At the AM05 level, a Se atom occupying a S lattice site in NbS (niobium monosulfide) (space group P-6m2, No. 187) (12.5% Se doping) (remark: doubtful: the cells may differ in a second way, such as a distortion that only some of them made, so their differences needn't come from the stated change) shows an electronic density of states near the Fermi level (within about 0.4 eV) of 0.571 states/eV per atom. According to DFT-r2SCAN, an As atom occupying a Se lattice site (next to 2 Cd and 2 Zn) in Cd2Se3Zn (space group Imm2, No. 44) (substituted fraction x = 1/15) has a cell parameter a of 4.206 angstrom, a lattice parameter b of 12.58 angstrom, a c lattice constant of 6.029 angstrom, an avg. dopant–NN distance (4 neighbors) of 2.508 angstrom and a volume change per atom of -0.195 %.